Simulation summary

* methylated amorphous SiO2 (a model of SiOCH), with 2.8 Si-CH3 and 1.4 OH per nm², reaction O-H* + SiH(NMe2)3 → O-SiH(NMe2)2* + HNMe2 (SiH(NMe2)3 = tris(dimethylamino)silane), 1.45 nm² cell: r2SCAN+rVV10 (remark: this method missed its lab check on barriers; a higher saddle may lie on the way; one patch of a glass that a learned potential made; the slab may have a lower form) ETS − EIS, with the adsorbed state as initial state (IS) 0.52 eV, ΔE‡ relative to the separated reactants -0.36 eV